formula  space group  functional  result
KMnRhS3  Cmcm, #63  r²SCAN  E(trial's own order) − E(lowest order found, collinear or not) 0.0 meV per magnetic atom; energy lowering due to spin noncollinearity with the structure frozen 0.0 meV per magnetic atom; noncollinear (NCL) energy gain ΔE vs. the lowest collinear (CL) state 0.0 meV per magnetic atom; noncoplanar stabilization energy relative to the most stable coplanar or collinear spin configuration 0.0 meV per magnetic atom; EFM − E_min (minimum over collinear and non-collinear orders) 144 meV per magnetic atom; magnetization allowing for noncollinear spins 0.00 T
I4MnNb  P-3m1, #164  r2SCAN+U+rVV10  E(trial's own order) − E(lowest order found, collinear or not) 3.8 meV per magnetic atom; energy lowering due to spin noncollinearity with the structure frozen 8.0 meV per magnetic atom; spin-spin angle θij of the nearest noncollinear pair 120 °; noncollinear (NCL) energy gain ΔE vs. the lowest collinear (CL) state 3.8 meV per magnetic atom; noncoplanar stabilization energy relative to the most stable coplanar or collinear spin configuration 0.0 meV per magnetic atom; EFM − E_min (minimum over collinear and non-collinear orders) 74 meV per magnetic atom
h-FeO3Sc  -  r2SCAN+U  E(trial's own order) − E(lowest order found, collinear or not) 13.4 meV per magnetic atom; energy lowering due to spin noncollinearity with the structure frozen 17.6 meV per magnetic atom; spin-spin angle θij of the nearest noncollinear pair 120 °; noncollinear (NCL) energy gain ΔE vs. the lowest collinear (CL) state 13.4 meV per magnetic atom; noncoplanar stabilization energy relative to the most stable coplanar or collinear spin configuration 0.0 meV per magnetic atom; EFM − E_min (minimum over collinear and non-collinear orders) 192 meV per magnetic atom
Ruddlesden–Popper FFeO3Sr2  -  r²SCAN  E(trial's own order) − E(lowest order found, collinear or not) 0.0 meV per magnetic atom; energy lowering due to spin noncollinearity with the structure frozen 0.0 meV per magnetic atom; noncollinear (NCL) energy gain ΔE vs. the lowest collinear (CL) state 0.0 meV per magnetic atom; noncoplanar stabilization energy relative to the most stable coplanar or collinear spin configuration 0.0 meV per magnetic atom; EFM − E_min (minimum over collinear and non-collinear orders) 282 meV per magnetic atom; magnetization allowing for noncollinear spins 0.00 T
potassium chromium disulfide (KCrS2)  R-3m, #166  r²SCAN  E(trial's own order) − E(lowest order found, collinear or not) 0.0 meV per magnetic atom; energy lowering due to spin noncollinearity with the structure frozen 0.0 meV per magnetic atom; noncollinear (NCL) energy gain ΔE vs. the lowest collinear (CL) state 0.0 meV per magnetic atom; noncoplanar stabilization energy relative to the most stable coplanar or collinear spin configuration 0.0 meV per magnetic atom; EFM − E_min (minimum over collinear and non-collinear orders) 0.0 meV per magnetic atom; magnetization allowing for noncollinear spins 0.43 T
CdCoS2  P3m1, #156  r²SCAN  E(trial's own order) − E(lowest order found, collinear or not) 7.0 meV per magnetic atom; energy lowering due to spin noncollinearity with the structure frozen 3.6 meV per magnetic atom; spin-spin angle θij of the nearest noncollinear pair 120 °; noncollinear (NCL) energy gain ΔE vs. the lowest collinear (CL) state 2.8 meV per magnetic atom; noncoplanar stabilization energy relative to the most stable coplanar or collinear spin configuration 0.0 meV per magnetic atom; EFM − E_min (minimum over collinear and non-collinear orders) 84 meV per magnetic atom
cesium manganese iodide (CsMnI3)  P6_3/mmc, #194  r2SCAN+U+rVV10  E(trial's own order) − E(lowest order found, collinear or not) 0.0 meV per magnetic atom; energy lowering due to spin noncollinearity with the structure frozen 0.0 meV per magnetic atom; noncollinear (NCL) energy gain ΔE vs. the lowest collinear (CL) state 0.0 meV per magnetic atom; noncoplanar stabilization energy relative to the most stable coplanar or collinear spin configuration 0.0 meV per magnetic atom; EFM − E_min (minimum over collinear and non-collinear orders) 23 meV per magnetic atom; magnetization allowing for noncollinear spins 0.00 T
CrSe2Tl  R-3m, #166  r²SCAN  E(trial's own order) − E(lowest order found, collinear or not) 0.0 meV per magnetic atom; energy lowering due to spin noncollinearity with the structure frozen 0.0 meV per magnetic atom; noncollinear (NCL) energy gain ΔE vs. the lowest collinear (CL) state 0.0 meV per magnetic atom; noncoplanar stabilization energy relative to the most stable coplanar or collinear spin configuration 0.0 meV per magnetic atom; EFM − E_min (minimum over collinear and non-collinear orders) 0.0 meV per magnetic atom; magnetization allowing for noncollinear spins 0.37 T
F2MnNa3O3Rh  P3m1, #156  r2SCAN+U  E(trial's own order) − E(lowest order found, collinear or not) 15.3 meV per magnetic atom; energy lowering due to spin noncollinearity with the structure frozen 20.3 meV per magnetic atom; spin-spin angle θij of the nearest noncollinear pair 120 °; noncollinear (NCL) energy gain ΔE vs. the lowest collinear (CL) state 15.3 meV per magnetic atom; noncoplanar stabilization energy relative to the most stable coplanar or collinear spin configuration 0.0 meV per magnetic atom; EFM − E_min (minimum over collinear and non-collinear orders) 170 meV per magnetic atom